Calculated properties

According to AM05, Cs2FeF6 (P-3m1) (no spin) has a DOS near E$_{F}$ (about ±0.4 eV) of 0.927 states/eV per atom. At the rev-vdW-DF2 level, monoclinic C$_{10}$H$_{5}$F$_{5}$Fe (P2$_{1}$/m, No. 11) (2 GPa) shows a computed E$_{gap}$ of 2.77 eV. According to DFT-LDA, tetragonal NdOAt (P4/nmm, No. 129) has a magnetic moment of 1.00 Bohr magnetons per atom. According to PET-OMat-S (machine-learned potential), orthorhombic MnPtCo$_{3}$Ni$_{3}$ (Amm2, No. 38) has an incompressibility of 170 GPa. At the DFT (PBEsol) level, trigonal W$_{5}$VN$_{6}$ (P3m1, No. 156) shows a lowest optical-branch frequency at the BZ center (negative for an imaginary mode) of 16.62 cm^-1. At the r2SCAN meta-GGA level, monoclinic Cu$_{2}$CdSiSe$_{2}$Te$_{2}$ (C2, No. 5) shows a mean atomic volume of 25.1 Å³ per atom. At the r2SCAN meta-GGA level, monoclinic Fe$_{6}$InGa$_{3}$Al$_{2}$ (Cm, No. 8) (remark: doubtful) shows an E$_{form}$ of -0.01 eV atom⁻¹. At the HSE06 hybrid DFT level, monoclinic Li$_{2}$ZnSiS$_{2}$Te$_{2}$ (C2, No. 5) shows a mean atomic volume of 23.4 Å³ per atom. According to PET-OMat-S (machine-learned potential), PbPr2Sc2O7 (I4/mmm) (P = 2 GPa) has a mean atomic volume of 14.2 Å³ per atom. According to vdW-DF-cx, orthorhombic RbHg$_{2}$InTe$_{4}$ (I222, No. 23) (remark: doubtful: it includes the strain energy of another functional's geometry) has an E$_{form}$ of -0.38 eV atom⁻¹. According to TASK, trigonal YZn$_{2}$O$_{6}$ (P-31m, No. 162) has a 589 nm reflectivity of 57.93 %, a refractive index at a wavelength of 589 nm of 1.381, a 589 nm extinction coefficient of 2.731, a refractive index at a wavelength of 193 nm of 1.245 and a 193 nm extinction coefficient of 0.131. According to GW (G0W0 from r2SCAN), orthorhombic AlB$_{3}$N$_{2}$As$_{2}$ (Pmm2, No. 25) has a computed direct band gap of 0.478 eV. At the DFT (PBEsol) level, rhombohedral lutetium scandate (R3c, No. 161) shows an ε$_{s}$ of 17.9. At the r2SCAN meta-GGA level, tetragonal PtCu$_{2}$Al (P4/mmm, No. 123) shows a crystal density of 11.14 g cm⁻³, a mean distance to the closest neighbouring atom of 2.591 angstrom, a unit cell dimension a of 3.664 angstrom, a lattice constant c of 3.876 angstrom and a ⟨d⟩ from the Pt site to its 12 NNs of 2.642 angstrom. According to PET-OMat-S (machine-learned potential), cubic MgAg$_{4}$Sn (F-43m, No. 216) has a VRH shear modulus G of 23.22 GPa, an E$_{VRH}$ of 62.77 GPa, a stiffness matrix element C11 of 89.77 GPa, a stiffness matrix element C12 of 60.64 GPa, a stiffness matrix element C44 of 31.75 GPa and a ν$_{H}$ of 0.351. According to r2SCAN meta-GGA, monoclinic Hg$_{2}$Ga$_{2}$S$_{3}$Te (Pm, No. 6) has a mean atomic volume of 25.8 Å³ per atom.